Ba<sub>3</sub>In<sub>3</sub>Ge<sub>20</sub> (P4<sub>2</sub>/mmc) by DFT-r2SCAN => volume 25.9 Å³ per atom
TlMo<sub>3</sub>Se<sub>3</sub> (P6<sub>3</sub>/m) by r2SCAN+rVV10 => volume 22.4 Å³ per atom